formula, space group, case, method, remark, result
GaP, F-43m, "Ni on Ga's site at the Ga core of the perfect 60° dislocation, Burgers vector 1/2⟨110⟩, line along ⟨110⟩, glide plane (111), core structure: glide set, with a 5/7 ring and a single period, one defect per 15.4 Å of line", HSE06 on r²SCAN geometries, the same calculation in r2SCAN missed its lab check in Si, "binding energy to the dislocation (positive if they attract, Fermi level 0.28 eV above the valence band) 1.29 eV; binding energy to the dislocation (positive if they attract, Fermi level 1.51 eV above the valence band) 0.81 eV"
NaCl-type Zn0.67Mg0.33O with lithium substituting for 8.33% of the cations and charge-balancing vacancies at 4.17% of the oxygen positions, -, "stress-free, one quasi-random Zn28Mg16Li4O46 cell", PBEsol, not checked against measurements, lattice constant a 4.240 Å
stibnite Sb2S3, -, Cu at an interstitial site (Cu_i), r²SCAN+rVV10 with HSE06 band edges, a lower state may be missing; such peaks were too low in GaN, emission peak if radiative (hole capture at charge -1) 0.72 eV
reaction Co(Me-amd)2(g) + 2 Al(CH3)3(g) → Co(s) + 2 Al(Me-amd)(CH3)2(g) + C2H6(g), -, "Me-amd: N,N'-dimethylacetamidinate", ωB97M(2) with measured sublimation enthalpies, the same calculation in ωB97M-V missed its lab check, reaction enthalpy at 298 K -4.45 eV